{"formula": "Au₂CsSn₂", "sg": "No. 164", "xc": "r²SCAN", "formation energy from the elements [eV per atom]": -0.21}
{"formula": "Co₂GdGe₂", "sg": "No. 139", "xc": "r²SCAN", "formation energy from the elements [eV per atom]": -0.52}
{"formula": "MgPo₂Sc₂Te₂", "sg": "No. 166", "xc": "r²SCAN+rVV10", "mass density [g cm⁻³]": 6.15, "cohesive energy (E_coh) [eV per atom]": 3.97}
{"formula": "La₂LiRh₃(101̄4) surface", "sg": "No. 166", "xc": "r²SCAN", "work function φ [eV]": 2.99}
{"formula": "I₂O₆RbTl", "sg": "No. 160", "xc": "r²SCAN", "volume per atom [Å³ per atom]": 18.6}
{"formula": "AcAl₂", "sg": "No. 129", "xc": "r²SCAN", "mass density [g cm⁻³]": 5.84, "decomposition energy ΔEd (compound minus competing phases) [meV atom⁻¹]": 90, "cohesive energy (E_coh) [eV per atom]": 3.95, "DOS at the Fermi level [per eV per atom]": 0.31}
{"formula": "Eu₂F₂S", "sg": "No. 164", "xc": "r²SCAN", "formation energy from the elements [eV per atom]": -3.42}
{"formula": "AgLiO₂", "sg": "No. 67", "xc": "DD-r²SCANH with spin-orbit coupling", "lowest direct band-to-band transition energy minus band gap in DD-r2SCANH [eV]": 0.32}
{"formula": "LaSe₃Sr(100) surface", "sg": "No. 14", "case": "alt. termination", "xc": "r²SCAN+rVV10", "E_surf [J/m²]": 0.50}
{"formula": "Ge₂N₃Na", "sg": "No. 9", "xc": "r²SCAN", "volume per atom [Å³ per atom]": 12.0}
{"formula": "BeLiN", "sg": "No. 166", "xc": "r²SCAN", "mass density [g cm⁻³]": 2.35, "cohesive energy (E_coh) [eV per atom]": 4.36}
{"formula": "CoNiY", "sg": "No. 74", "xc": "r²SCAN", "maximum local magnetic moment [μB]": 1.56, "saturation magnetization [T]": 0.00, "magnitude of the spin polarisation P at the Fermi energy [%]": 0.0, "energy advantage of parallel spin alignment over the best alternative arrangement [meV per magnetic atom]": -13}
{"formula": "Ag₂AuTe₂Tl(110) surface", "sg": "No. 12", "xc": "r²SCAN+rVV10", "remark": "perhaps lowered by a distortion", "E_surf [J/m²]": 0.42}
{"formula": "NdRuSi", "sg": "No. 129", "xc": "r²SCAN", "remark": "4f moments left out", "net spin moment [μ_B/atom]": 0.00}
{"formula": "PdTi(001) surface", "sg": "No. 123", "xc": "r²SCAN+rVV10", "E_surf [J/m²]": 2.31}
{"formula": "B2 PdBe", "sg": "Pm-3m", "case": "(210) surface", "xc": "PBE", "E_surf [J/m²]": 1.78}
{"formula": "Al₆LaSmTh", "sg": "No. 183", "xc": "r²SCAN", "mass density [g cm⁻³]": 5.24, "decomposition energy ΔEd (compound minus competing phases) [meV atom⁻¹]": 33, "DOS at the Fermi level [per eV per atom]": 0.47}
{"formula": "1.4 µm thick GaIn₃P₄ layer with a doping concentration of 3 × 10¹⁶ cm⁻³", "xc": "PBEsol", "formation enthalpy from the binaries [meV atom⁻¹]": 16.0}
{"formula": "Pd₃Ag on Rh(111) at 180 °C and +2% strain", "xc": "RPBE", "lowest exchange energy Eex with the second layer [eV]": 0.78, "Ead of CO [eV]": -1.26}
{"formula": "O₅PV(001) surface", "sg": "No. 85", "xc": "band alignment in G0W0 (on r²SCAN's bands)", "G₀W₀ ionisation potential (IP) [eV]": 9.05, "EA (G0W0, most stable surface) [eV]": 5.48}
{"formula": "Cu₃O₄P", "sg": "No. 15", "xc": "r²SCAN", "formation energy from the elements [eV per atom]": -1.26}
{"formula": "Ga₂Ir₃La(112̄1) surface", "sg": "No. 191", "xc": "r²SCAN", "E_surf [J/m²]": 1.64}
{"formula": "Ca26AuS27", "sg": "I4/mmm", "xc": "r²SCAN", "remark": "the magnetic order is undecided", "maximum local magnetic moment [μB]": 0.34, "saturation magnetization [T]": 0.01}
{"formula": "Ba₂CrFeO₈", "sg": "No. 11", "xc": "r²SCAN", "calculated bandgap energy [eV]": 1.77}